First-principles data

(Sc, P) co-doped monoclinic Hf$_{0.5}$Zr$_{0.5}$O$_2$ (P21/c) with 3.12% Sc and 3.12% P on the cation sites (fully relaxed, single Hf$_{15}$Zr$_{15}$ScPO$_{64}$ SQS) was studied in LDA, where its mean strain-clamped static permittivity, electronic plus ionic equals 18.5, its lowest principal static dielectric constant at constant strain equals 15.6, its ε$_2$^S (static, ε$_1$^S ≤ ε$_2$^S ≤ ε$_3$^S, principal values) equals 19.2 and its ε$_{max}$^S (static, largest principal value) equals 20.6. Within HSE06 on r2SCAN geometries, a Zn atom (neighbours O at 1.92, 1.95 and 2.01 Å; nearest metal Ga at 2.85 Å; 1.58 Å from the defect) at an O vacancy (charge +1; the missing O was bonded to 2 Ga and 1 Zn; nearest metals Zn at 1.6 Å, Ga at 1.7 Å, Ga at 3.1 Å, Ga at 3.3 Å and Ga at 3.3 Å) in a-GaZnO (Ga:Zn = 2:1) (remark: not checked against measurements; a learned potential made the glass; the isotropic part lacks core polarization; this form is never the stable one in HSE06) is found to have a ⁶⁷Zn isotropic hyperfine parameter A$_{iso}$ of 306 MHz, a ⁶⁷Zn hyperfine principal value (smallest in magnitude) of 294 MHz, a ⁶⁷Zn hyperfine principal value (intermediate in magnitude) of 295 MHz and a ⁶⁷Zn hyperfine coupling A$_{zz}$ (largest-magnitude principal value) of 328 MHz. The reaction SiCl4(g) → SiCl3* + Cl* (dissociative adsorption) at two top atoms that surface each other across a trough (bare Si and bare Si) on Si(110) with H termination away from the reaction site (lateral cell area of 1.25 nm²) was studied in transition-state theory on RPBE//r2SCAN+rVV10 (remark: r2SCAN+rVV10 missed its lab check on barriers), where its log10 of the reaction rate per free site in s⁻¹ from the gas at 1 Torr and 400 °C equals -5.7, its log10 of the reaction rate per free site in s⁻¹ from the gas at 1 Torr and 600 °C equals -3.9, its log10 of the reaction rate per free site in s⁻¹ from the gas at 1 Torr and 800 °C equals -2.7 and its log10 of the reaction rate per free site in s⁻¹ from the gas at 1 Torr and 1000 °C equals -1.9. initially bare Cu(100), after adsorbing 1.0 I per nm² (1.01 nm² cell) was studied in r2SCAN+rVV10, where its Bader charge state (average net charge) of newly added I attached to 4 Cu equals -0.33 e and its mean I-Cu bond length for added I bonded to 4 Cu equals 2.711 Å. Within r2SCAN, an O atom (bonded to 1 In and 2 Zn; 3.11 Å from the defect) at interstitial H (charge -1; as H on metal; nearest metals In at 1.8 Å, In at 2.1 Å, Zn at 2.9 Å, In at 3.4 Å and In at 3.5 Å) in low-density amorphous structure of InGaZnO$_4$ at 5.53 grams per cubic centimetre (remark: such values missed their lab check; a learned potential made the glass; usually not the lowest form at this charge) is found to have a ¹⁷O C_Q of 4.57 MHz and an EFG asymmetry parameter η of 0.61. Within B3LYP-D4/C-PCM, the second transition state in the aqueous cleavage of the Si-N bond of Si(OH)3-NHSiF3 (a cluster model of silicon nitride) by F⁻ (3 further explicit waters, etchant at 1 mol/L, associative path; at this point: Si-N breaks) is found to have a Si–N distance to the leaving group of 2.479 Å and an imaginary frequency magnitude of 119 cm^-1. The reaction [C2H3O2]* + Hf(NMe2)4 → NMe2* + [C2H3O2]Hf(NMe2)3 (Hf(NMe2)4 = tetrakis(dimethylamido)hafnium) at a full inhibitor layer of acetic acid (bound by AcOH + OH* → C2H3O2* + H2O; 3.4 per nm²) on amorphous SiO2 with 4.1 OH per nm² (1.45 nm² cell) was studied in r2SCAN+rVV10 (remark: not checked against measurements; one patch of a glass that a learned potential made; the slab has a lower form), where its energy change of reaction from isolated reactants to adsorbed products equals -1.77 eV and its reaction energy from the separated reactants to the separated products equals -0.75 eV. Within r2SCAN+rVV10//rev-vdW-DF2, the reaction Ir(acac)(CO)2(g) + 4 Al(CH3)3(g) → IrAl3(s) + AlH2(acac)(g) + 4 C2H2(g) + 2 CO(g) + 5 H2(g) + 4 CH4(g) (acac: acetylacetonate) (remark: this method missed its lab check, putting depositions too far uphill) is found to have a ΔE$_{elec}$ of reaction of 8.09 eV, a Δ$_r$G at 200 °C, p$_i$ = 1 bar for every gas of 1.00 eV, a Δ$_r$G at 300 °C, p$_i$ = 1 bar for every gas of -0.21 eV and a Δ$_r$G at 400 °C, p$_i$ = 1 bar for every gas of -1.41 eV.